DFT (r2SCAN) gives cleavage on the (100) plane of AlP [F-43m] (with a stepped cut in a cell of 5.47 × 5.47 Å) (remark: not checked against measurements; may depend on the slab's thickness) a relaxed work of separation (both faces together, for the lowest structure found in r2SCAN) of 3.03 J/m².
rev-vdW-DF2 gives the reaction CHCHCH* → CHCHC* + H* on Al/Cu-terminated θ-CuAl2(101) (remark: the surface itself rearranges) a C-H distance in the transition state (breaking bond) of 1.61 Å, a magnitude of the transition state's imaginary frequency (rigid slab) of 1112 cm-1, a net Bader charge on the adsorbate in the transition state of -2.68 e and a zero-point correction to the forward barrier of -0.20 eV.
r2SCAN+rVV10 gives the band of the bend of OH bonded to Si (mixed with the Si-O stretch of O bonded to Hf and Si; the lower in wavenumber of 2 such; one mode per cell) at the reacting site after the step Hf-O-H* + SiH(NMe2)3 → Hf-O-SiH(NMe2)2* + HNMe2 (earlier: HfCl4 binds at O-H and loses Cl as HCl, then H2O replaces the grafted group's Cl with OH, releasing HCl (three times)) on low-cristobalite SiO2(101) (single-silanol coverage: 4.9 nm⁻²) (1.6 nm² cell) (remark: such values missed their lab check in r2SCAN+rVV10; the product may have lower forms) a harmonic wavenumber of 1042 cm-1.
ωB97M-V//ωB97X-D3(BJ) predicts that the reactant complex of the gas-phase ligand exchange TiHCpCl2 + AlH3 → TiH2CpCl + AlH2Cl (singlet) (remark: not checked against measurements) has an enthalpy at 298 K relative to the separated reactants of -100.9 kJ/mol.
DD-PBE0 on HSE06 geometries gives a Rh_Zr center in monoclinic zirconium(IV) oxide [P21/c] (charge +2, spin 3/2, about C1 symmetry, nucleus: O with 1 Rh at 2.13 Å and 3 Zr at 2.20 to 2.50 Å, 2.13 Å from the atom with the most spin) (remark: a lower, rearranged state exists) an isotropic ¹⁷O hyperfine coupling a of -3.87 MHz, an axial ¹⁷O hyperfine coupling b (A∥ = a + 2b) of -2.21 MHz, a quadrupole coupling eQVzz/h of ¹⁷O of -4.43 MHz and a net spin on the atom (in its Voronoi cell) of 0.059 electrons.
r2SCAN+rVV10 predicts that the removal of one surface atom as NH3(g) on β-Si3N4(10-10) with 4.5 NH2 and 4.5 NH per nm², after adsorbing 4.5 HF per nm² (1.32 nm² cell) (remark: not checked against measurements; an upper bound) has a removal energy (at the easiest site found, with any ligands taken from the surface) of 0.52 eV.
HSE06 on r2SCAN+rVV10 geometries predicts that layered h-ZnS (constrained to planar sheets) (stress-free) (remark: not checked against measurements) has an energy relative to the wurtzite phase of 335.1 meV per formula unit.
harmonic transition-state theory on optB88-vdW//rev-vdW-DF2 gives the reaction SiH3Cl* → SiH2Cl* + H* on Si-terminated C54-TiSi2(111) precovered with 3.9 (Cp) per nm² (1.82 nm² cell) (remark: the same calculation in rev-vdW-DF2 missed its lab check on clean surfaces' barriers; the layer has a lower arrangement that the search missed; the barrier may be too high, as the path starts above the reactants' lowest state; the path may rise further; only an estimate, as no saddle converged) a log10 of the forward rate constant in s⁻¹ (200 °C) of -0.3, a log10 of the forward rate constant in s⁻¹ (300 °C) of 1.6, a log10 of the forward rate constant in s⁻¹ (400 °C) of 3.0 and a log10 of the reaction probability per collision from the gas (300 °C, if the layer doesn't block it) of -9.7.